Calculated properties

crystal & space group & functional & remark & mixing energy relative to Zn$_{3}$AsCl$_{3}$ and Zn$_{3}$AsBr$_{3}$ in the Pm structure [meV/atom] \\
\hline
monoclinic Zn$_{3}$AsBrCl$_{2}$ & Pm & r2SCAN+rVV10 & doubtful: it includes the strain energy of another functional's geometry & 1.508 \\
Zn3AsBr2Cl & Pm & HSE & doubtful: it includes the strain energy of another functional's geometry & -4.808 \\